Simulation summary

r2SCAN run on monoclinic Sr2CaWO6, point defect Lu_Sr, 1 in 8 finished: a-axis lattice constant = 5.713 Å, b-axis length = 5.870 Å, c-axis length = 9.929 Å, average distance from the dopant site to its 8 nearest neighbors = 2.481 Å, relative change in mean atomic volume = -1.403 %
HSE06 run on nickel tantalum fluoride NiTa2F12 (P-1, triclinic), sheet, 1 layer finished: ionization potential = 10.31 eV
r2SCAN run on zirconium tantalum platinum germanide ZrTaPtGe2 (Cm, monoclinic) finished: density of states within about 0.4 eV of the Fermi energy = 0.448 states/eV per atom, Voigt–Reuss–Hill shear modulus = 53.76 GPa, Young's modulus (Voigt–Reuss–Hill average) = 146.4 GPa, isotropic Poisson ratio (VRH) = 0.362, polycrystalline longitudinal sound velocity = 4.581 km/s, aggregate shear-wave velocity VS = 2.130 km/s
PBEsol run on strontium lanthanum oxide SrLaO4 (Cm, monoclinic) finished: mean atomic volume = 15.7 A^3/atom
PBEsol run on TiMoPd (P4/nmm) finished: mean atomic volume = 15.1 A^3/atom
TASK run on Al5AsSb4 (Imm2), neutral O interstitial, 50-atom cell finished: calculated widest band gap in the vicinity of the Fermi level = 1.662 eV, calculated ε(lowest unoccupied) − ε(highest occupied) = 0.000 eV
PBEsol run on MgTiPtPd intermetallic (F-43m, cubic) finished: density of states within about 0.4 eV of the Fermi energy = 0.785 states/eV per atom
PET-OMat-S (machine-learned potential) run on Ga2Al2TeSe5 (P1, triclinic) finished: mean atomic volume = 27.1 A^3/atom
PBEsol run on indium aluminum arsenide InAlAs2 (P3m1, trigonal), (11-20) face, 4.1 Å film finished: ionization potential = 5.56 eV
HSE06 run on Zr2MgTi5Ru4 intermetallic (I4mm, tetragonal), close pair finished: density of states within about 0.4 eV of the Fermi energy = 0.485 states/eV per atom
HSE06 run on Au2CuZn4 intermetallic (R-3m, rhombohedral), point defect Cu_Zn^0 (13-fold site), 28-atom cell (remark: doubtful) finished: density of states within about 0.4 eV of the Fermi energy = 0.202 states/eV per atom
EAM (force field) run on Ti2WAl intermetallic (Fm-3m, cubic), (110) face, 8.9 Å film finished: specific surface energy = 1.44 J/m²
r2SCAN run on Ta2NbFe8Ga intermetallic (P3m1, trigonal), point defect V_Ta^0 (next to 12 Fe, 3 Ga and 1 Nb), 36-atom cell (remark: doubtful: the result may have an error that comes from the set-up or the analysis) finished: net spin magnetisation per cell = 13.29 Bohr magnetons
PBEsol run on barium gold arsenide BaAu4As2 (C2/m, monoclinic) finished: mean atomic volume = 23.2 A^3/atom
HSE06 run on Sc5SeS5(010) surface (P-1, triclinic), 5.5 Å film (remark: doubtful: it includes the strain energy of another functional's geometry) finished: specific surface energy = 1.58 J/m²
SevenNet-l3i5 (machine-learned potential) run on Ti3Zn2Ga intermetallic (P4/mmm, tetragonal) finished: compression modulus = 125 GPa
PBEsol run on Zn2Al7 intermetallic (P-31m, trigonal), (10-10) face, 4.2 Å film finished: specific surface energy = 1.09 J/m²
HSE06 run on CoIn6Bi2 intermetallic (P-62m, hexagonal), (10-10) face, 6.9 Å film finished: calculated energy band gap = 0.00 eV
PBEsol run on hafnium rhodium antimonide Hf5RhSb2 (I4/mcm, tetragonal), (101) face, 4.9 Å film finished: specific surface energy = 1.52 J/m²
r2SCAN+D3(BJ)-ATM run on Sc5Cu4Al intermetallic (P4/mmm, tetragonal), (110) face, 9.1 Å film finished: vacuum work function = 3.67 eV
HSE06 run on WMo8 intermetallic (I4/mmm, tetragonal), point defect C_i^0, 27-atom cell, W-rich (remark: doubtful: it includes the strain energy of another functional's geometry) finished: ΔEf = 1.65 eV
MACE-MPA-0 (machine-learned potential) run on CrCo4Rh4 intermetallic (Cm, monoclinic) finished: compression modulus = 215 GPa
LDA run on C15 TiCr2, point defect Si_Ti, 1 in 8 (remark: doubtful: it includes the strain energy of another functional's geometry) finished: ΔE_sub = -0.04 eV
HSE06 run on scandium sulfide Sc3S4 (I4/mmm, tetragonal) finished: density of states within about 0.4 eV of the Fermi energy = 0.242 states/eV per atom
BEEF-vdW run on calcium ruthenium iridium silicide Ca2RuIr3Si4 (P-4m2, tetragonal) finished: density of states within about 0.4 eV of the Fermi energy = 0.457 states/eV per atom
r2SCAN run on Ti3PN(110) surface (Cmcm, orthorhombic), 9.1 Å film finished: density of states within about 0.2 eV of the Fermi energy = 0.691 states/eV per atom
r2SCAN run on Ti2BN(001) surface (Cmcm, orthorhombic), 4.5 Å film finished: density of states within about 0.2 eV of the Fermi energy = 0.441 states/eV per atom
HSE06 run on barium strontium gold phosphide BaSrAu2P2 (I-4m2, tetragonal) finished: calculated energy band gap = 0.00 eV
r2SCAN run on Y2AgZn4Al3 intermetallic (C222, orthorhombic), point defect Co_Zn (site 2 of 3), 1 in 12 finished: a-axis lattice constant = 5.837 Å, b-axis length = 5.849 Å, c-axis length = 10.76 Å, average distance from the dopant site to its 4 nearest neighbors = 2.369 Å, relative change in mean atomic volume = -1.110 %
BEEF-vdW run on Nb2Mo2S7Se (Pm, monoclinic), point defect V_S^0 (site 6 of 7), 24-atom cell finished: density of states within about 0.4 eV of the Fermi energy = 0.495 states/eV per atom
PBEsol run on Sr4CaB3N6 (Im-3m, cubic), point defect C_N, 1 in 12 finished: density of states within about 0.4 eV of the Fermi energy = 0.321 states/eV per atom
PBEsol run on Y3PSe2(10-10) surface (P-3m1, trigonal), 13.8 Å film finished: specific surface energy = 1.30 J/m²